Calculated properties

Task: estimate the PBEsol result for Au2 Ga1 Y2 (Cmmm, #65).
Answer: volume per atom 21.6 Å3/atom